Calculated properties

Within r2SCAN+rVV10, RbK₂In₃Br₆ (space group No. 12) is found to have an electron effective mass of 0.46 mₑ. Within r2SCAN+rVV10, LiTl4I5 (space group R-3m) is found to have an electron effective mass of 0.40 mₑ.